Calculated properties

When Ti3NbCo8Al4 (space group Pm-3m) is calculated with DFT (PBEsol), the formation energy is -0.58 eV per atom.

When Ga2C (space group P-1, #2) is calculated with DFT (r2SCAN), the formation energy is 0.06 eV per atom.

When HfSi2N4 (space group P21, #4) is calculated with DFT (r2SCAN), the formation energy is -1.38 eV per atom.

We ran DFT (r2SCAN) on VCa5P4 (space group P21/m, #11) and found that its formation energy is -1.20 eV per atom.

We ran r2SCAN+rVV10 on Hf2S5 (space group P42/nmc, #137) and found that its formation energy is -1.28 eV per atom.

When Cu2NiO3 (space group Pmmn) is calculated with r2SCAN+U, the formation energy is -0.93 eV per atom.

We ran r2SCAN+rVV10 on GeMo2O7 (space group C2/c, #15) and found that its formation energy is -2.01 eV per atom.

We ran DFT (r2SCAN) on Sr5BaAs3 (space group P1, #1) and found that its formation energy is -1.11 eV per atom.

When RuFeCo2S5 (space group I-4, #82) is calculated with r2SCAN+rVV10, the formation energy is -0.50 eV per atom.

We ran r2SCAN+U+rVV10 on TiPb3O4 (space group I4/mcm, #140) and found that its formation energy is -1.81 eV per atom.

We ran DFT (r2SCAN) on Fe3La2O7 (space group P21, #4) and found that its formation energy is -2.48 eV per atom.

When AgHoO2 (space group R-3m, #166) is calculated with DFT (r2SCAN), the formation energy is -2.52 eV per atom.

We ran SCAN on LiNbN2 (space group R-3m) and found that its formation energy is -1.11 eV per atom.

When ZnTiSb2O6 (space group P-1) is calculated with r2SCAN+rVV10, the formation energy is -2.07 eV per atom.

We ran DFT (r2SCAN) on CrVGe2 (space group C2/m, #12) and found that its formation energy is -0.12 eV per atom.

We ran DFT (r2SCAN) on Mn2CoSi3 (space group P3) and found that its formation energy is -0.36 eV per atom.

When Fe2Ti5SiC5 (space group P4/mmm, #123) is calculated with DFT (r2SCAN), the formation energy is -0.77 eV per atom.

We ran r2SCAN+U+rVV10 on Co2B6O12F3N (space group P1, #1) and found that its formation energy is -2.15 eV per atom.

When NiCo3U4 (space group R3m, #160) is calculated with DFT (r2SCAN), the formation energy is -0.22 eV per atom.

We ran DFT (r2SCAN) on Ta3FeN6 (space group Pna21, #33) and found that its formation energy is -0.95 eV per atom.

We ran DFT (r2SCAN) on TiMn2Si (space group I4/mmm, #139) and found that its formation energy is -0.40 eV per atom.

We ran r2SCAN+rVV10 on V5Si4O13F2 (space group P1, #1) and found that its formation energy is -2.85 eV per atom.

We ran r2SCAN+U+rVV10 on VSeF2 (space group P21/c, #14) and found that its formation energy is -2.17 eV per atom.

We ran DFT (r2SCAN) on NbGe5 (space group P-1, #2) and found that its formation energy is -0.06 eV per atom.